Simulation summary

Hf diffusion along the Σ5 (210)[001] symmetric tilt grain boundary in fcc Rh by r2SCAN (remark: this method missed its lab check; may depend on the cell's width) → Q = E<sub>f</sub> + E<sub>m</sub> along [001] (E<sub>f</sub> = 0 if no defect must form) 2.28 eV, minimum activation energy over directions, referenced to bulk diffusion -1.26 eV, activation energy in the easiest direction minus the bulk value, plus the segregation energy -1.71 eV
amorphous InGaZnO4 (cooled at 270 K/ps), In atom (bonded to 5 O; to 6 O without the defect; 2.60 Å from the defect) at an O vacancy with one H 4.6 Å away (charge +1; as H on metal; the missing O was bonded to 1 In and 3 Zn; the metals nearest to the vacant site are Zn at 1.9 Å, Zn at 2.3 Å, In at 2.6 Å, Zn at 2.9 Å and Ga at 3.2 Å) by HSE06 on r²SCAN geometries (remark: such values missed their lab check, which had only other elements; a learned potential made the glass; includes a lasting rearrangement of the glass) → ¹¹⁵In NMR quadrupolar coupling parameter C_Q 216 MHz
amorphous-phase In<sub>2</sub>O<sub>3</sub>, In atom (bonded to 5 O; 2.66 Å from the defect) at an O vacancy (charge +2; the missing O was bonded to 4 In; nearest metals In at 2.5 Å, In at 2.5 Å, In at 2.5 Å, In at 2.7 Å and In at 3.5 Å) by LAK on r²SCAN geometries (remark: such values missed their lab check, which had only other elements; a learned potential made the glass; the sign means little, as η is near 1) → ¹¹⁵In NMR quadrupolar coupling parameter C_Q -262 MHz
hexagonal lanthanum sesquioxide, point defect O<sub>i</sub>, total magnetization (μB): 1 for q = -1, 0 for q = -2 by HISS (remark: one charge is never the lowest (negative U); the carrier changes its orbital on the way; the host also self-traps holes; such barriers missed their lab check, and real ones can be far lower) → nonradiative hole capture barrier in the Marcus approximation, charge state -2 before capture 0.11 eV
baddeleyite (zirconium(IV) oxide), Si<sub>Zr</sub>-Ge<sub>Zr</sub> complex, charge -2, atom: Si with 4 O at 1.62 to 1.69 Å, part of the defect by r2SCAN → Si Bader charge q (ground state) 3.18 e
amorphous mixed oxide of indium, gallium and zinc in the atomic proportions 3:1:1, O atom (bonded to 1 In, 2 Ga and 1 Zn; 3.86 Å from the defect) at interstitial H (charge -1; as H on metal; nearest metals In at 1.8 Å, In at 2.3 Å, In at 2.7 Å, In at 3.0 Å and Ga at 3.2 Å) by r2SCAN (remark: such values missed their lab check; a learned potential made the glass; usually not the lowest form at this charge; the sign means little, as η is near 1) → nuclear quadrupole coupling constant C_Q of ¹⁷O 3.20 MHz, EFG asymmetry parameter η 1
α-aluminum(III) oxide (#167), La<sub>Al</sub>-C<sub>Al</sub> complex, charge +1, C1 symmetry, local vibrational mode: the 2nd highest of 3 by r2SCAN (remark: its lab check passed, but had no case like this) → ¹²C→¹³C isotope shift of the harmonic frequency for the defect's C atom -40.8 cm^-1
amorphous Ga-Zn mixed oxide with a molar Ga-to-Zn ratio of 2:1, O atom (bonded to 3 Ga; 2.86 Å from the defect) at interstitial H (charge -1; as a hydroxyl; nearest metals Ga at 2.5 Å, Zn at 2.5 Å, Ga at 2.5 Å, Ga at 2.7 Å and Ga at 2.8 Å) by LAK on r²SCAN geometries (remark: such values missed their lab check; a learned potential made the glass; metals trap two of the electrons) → nuclear quadrupole coupling constant C_Q of ¹⁷O 5.29 MHz
β-Si<sub>3</sub>N<sub>4</sub>(0001) with surface Si-H and NH densities of 6.0 and 6.0 nm⁻², etch step (*N)2(*NH)SiH + HCl(g) → (*N)2(*NH)SiCl + H2(g) (HCl replacing H), in-plane cell area of 1.50 nm² by r²SCAN+rVV10 → Si-Cl distance at the transition state (a bond that the reaction forms) 2.63 Å, H-H distance at the transition state (a bond that the reaction forms) 0.86 Å, chlorine–hydrogen separation in the transition state for the bond that breaks 1.79 angstrom, silicon–hydrogen separation in the transition state for the bond that breaks 1.74 angstrom, lower bound on the magnitude of the TS imaginary frequency 533 cm^-1
the reaction Cu(P(CH3)3)Cp(g) + [Al(CH3)2Cl]2(g) → Cu(s) + AlCp(g) + Al(CH3)Cl2(g) + P(CH3)3(g) + 3 CH3(g) by rev-vdW-DF2 (remark: this method missed its lab check, putting depositions too far uphill) → reaction energy (electronic) 7.21 eV, free energy change of the reaction at 200 °C, 1 bar of each gas 4.06 eV, free energy change of the reaction at 300 °C, 1 bar of each gas 3.50 eV, free energy change of the reaction at 400 °C, 1 bar of each gas 2.94 eV
amorphous Ga-Zn mixed oxide with a molar Ga-to-Zn ratio of 5:1, Ga atom (neighbours O at 1.83, 1.94, 1.98 and 2.20 Å; H at 1.55 Å; nearest metal Ga at 3.00 Å; 1.55 Å from the defect) at interstitial H (charge -1; as H on metal; nearest metals Ga at 1.5 Å, Ga at 2.4 Å, Ga at 2.6 Å, Ga at 3.0 Å and Ga at 3.1 Å) by LAK ΔSCF on r²SCAN geometries (remark: not checked against measurements; a learned potential made the glass; usually not the lowest form at this charge; without the cell's charged background, about 0.2 eV higher per unit of positive charge) → gallium 2p core-level binding energy minus its mean value in the film without defects -0.76 eV
surface step Ru(p-cymene)(1,3-chd)* → Ru(cyclo[C(CH(CH<sub>3</sub>)<sub>2</sub>)CHCHC(CH<sub>2</sub>)CHCH])(1,3-chd)* + H* on CO-precovered Ru(0001) (5.7 CO nm⁻²), 1.59 nm² cell, chd: 1,3-cyclohexadiene, cymene: p-cymene by harmonic transition-state theory on RPBE//rev-vdW-DF2 (remark: any barrier to entering the layer is left out; may be too fast, as any rise to the separated fragments isn't counted) → log10 of the reactive sticking probability at 300 °C, assuming no blocking by the layer -28.0
rearranged form of fluorinated β-Ga2O3(010), with terminal F and bridging F, recoil ejection of F from the surface, single recoil event of 6.866 eV, F knocked outward at 0° to the surface normal, starting 0.31 Å below the highest atom, 2 F-Ga bonds to the substrate, 1.37 nm² supercell at 0 K by r²SCAN molecular dynamics → normal kinetic energy of the F atom at 6.65 fs 5.62 eV, normal kinetic energy of the F atom at 14.44 fs 3.64 eV, normal kinetic energy of the F atom at 22.54 fs 2.29 eV, normal kinetic energy of the F atom at 35.24 fs 1.28 eV, normal kinetic energy of the F atom at 51.75 fs 0.82 eV, normal kinetic energy of the F atom at 69.75 fs 0.63 eV
wurtzite gallium mononitride (#186), B<sub>Ga</sub>-Al<sub>Ga</sub> complex, charge +1, spin 1/2, about Cs symmetry, nucleus: Ga with 4 N at 1.93 to 1.95 Å, 1.94 Å from the atom with the most spin, mean of 2 alike by DD-PBE0 on HSE06 geometries → C<sub>Q</sub>(⁶⁹Ga) 12.7 MHz, Voronoi spin population of the atom -0.005 electrons
loss of H from Si<sub>3</sub>H<sub>8</sub>* giving SiH<sub>3</sub>SiH<sub>2</sub>SiH<sub>2</sub>* + H* on Si-terminated MnP-type RhSi(011), axes b < a < c, pre-dosed with 12.6 Si per nm², A = 1.58 nm² by harmonic transition-state theory on RPBE//rev-vdW-DF2 (remark: the search may have missed a lower arrangement of the layer) → log10(k<sub>rev</sub>/s⁻¹) at 300 °C, per site at unit coverages 2.6, log10 of the reaction probability per gas-surface collision at 300 °C -10.9
Rh(CH<sub>2</sub>CHCH<sub>2</sub>)(CO) + N<sub>2</sub>H<sub>4</sub> → Rh(CH<sub>2</sub>CHCH<sub>2</sub>)(NH<sub>2</sub>)<sub>2</sub>(CO) (gas phase, oxidative addition) by ωB97M-V//ωB97X-D3(BJ) (remark: spin-contaminated) → transmission coefficient κ (Eckart tunneling, highest TS, 100 °C) 1.7, transmission coefficient κ (Eckart tunneling, highest TS, 200 °C) 1.4, transmission coefficient κ (Eckart tunneling, highest TS, 300 °C) 1.2, transmission coefficient κ (Eckart tunneling, highest TS, 400 °C) 1.2
TiSi2 (Cmcm), Pd migration by the vacancy mechanism, on Si's site, paired with a vacancy of Si, axes a < c < b by RPBE on r²SCAN geometries (remark: the same calculation in r2SCAN missed its lab check) → activation energy for diffusion with a frozen-in vacancy concentration 1.26 eV
amorphous In-Zn mixed oxide with a molar In-to-Zn ratio of 1:2, Zn atom (bonded to 4 O; 3.44 Å from the defect) at interstitial H (charge -1; as H on metal; nearest metals Zn at 1.6 Å, Zn at 1.8 Å, Zn at 2.5 Å, In at 2.9 Å and Zn at 3.3 Å) by HSE06 on r²SCAN geometries (remark: such values missed their lab check; a learned potential made the glass; usually not the lowest form at this charge) → ⁶⁷Zn quadrupolar coupling constant C_Q 20.5 MHz
amorphous SiO<sub>2</sub> with a surface OH density of 4.1 nm⁻², reaction (O)2SiH(NMe2)* + H2O → (O)2SiH(OH)* + HNMe2 (co-reactant's ligand exchange; following O-H* + SiH(NMe2)3 → O-SiH(NMe2)2* + HNMe2 and then O-H* + O-SiH(NMe2)2* → (O)2SiH(NMe2)* + HNMe2; the grafted Si is bonded to two O of the surface), simulation cell of area 1.45 nm² by HSE06-D3(BJ)//r²SCAN+rVV10 with a CCSD(T) cluster correction (remark: r2SCAN+rVV10 missed its lab check on barriers; one patch of a glass that a learned potential made) → E<sub>a</sub> (from the adsorbed state) 0.85 eV, ΔE‡ relative to separated reactants 0.33 eV, ΔE‡_rev (adsorbed products → TS) 1.30 eV, overall barrier height including desorption, max(E<sub>j</sub> − E<sub>i</sub>) over all states i and later states j 0.85 eV
an extra Co atom in amorphous TeO2, charge -1, Fermi level at mid-gap, mean over cells' lowest sites by DD-PBE0 on r²SCAN geometries (remark: not checked against measurements; a learned potential made the glass; charge or spin leaves the guest in some cells; an electronic state is unsure) → solution energy relative to a free Co atom -3.03 eV
Si<sub>0.5</sub>Ge<sub>0.5</sub>(100)(2×1) with two H per dimer (one on each atom), etch step (*Ge)2(*SiH)Ge• + XeF2(g) → (*Ge)2(*SiH)GeF + XeF(g) (the dangling bond taking F from XeF2), in-plane cell area of 1.22 nm² by HSE06-D3(BJ)//r²SCAN+rVV10 (remark: not checked against measurements; one random arrangement of the alloy; other bonds change too) → ΔE (separated reactants → adsorbed products) -5.50 eV
clean (101)-oriented anatase-type TiO<sub>2</sub> surface, Si atom (bonded to 3 Cl and Si; one of 2 alike) of intact adsorbed Si2Cl6, surface coverage 0.86 nm⁻² by HSE06 ΔSCF on r²SCAN+rVV10 geometries (remark: not checked against measurements; at best metastable, as a reacted form is lower) → chemical shift ΔE<sub>b</sub> of the silicon 2p3/2 binding energy relative to silicon bonded to 3 chlorine atoms and to silicon in Si<sub>2</sub>Cl<sub>6</sub> vapour -0.37 eV
hafnium(IV) oxide (#29), point defect Sc<sub>Hf</sub>, charge +1, spin 1, about C1 symmetry, nucleus: Sc with 7 O at 2.08 to 2.28 Å, part of the defect, 2.15 Å from the atom with the most spin by r²SCAN on HSE06 geometries (remark: transition-metal guests' couplings missed their lab check; a lower, rearranged state exists; the electron may be partly the host's own) → isotropic component of the ⁴⁵Sc hyperfine interaction -13.3 MHz, b(⁴⁵Sc) (where A<sub>∥</sub> = a + 2b) 0.34 MHz
HfF4(-111), reaction Hf* + 4 F* + 3 CH4(g) → Hf vacancy + HfF(CH3)3(g) + 3 HF(g) at a top Hf atom (originally bonded to 6 F), 1.78 nm² cell by RPBE//r²SCAN+rVV10 (remark: r2SCAN+rVV10 missed its lab check on which materials etch) → overall ΔE per removed atom 8.17 eV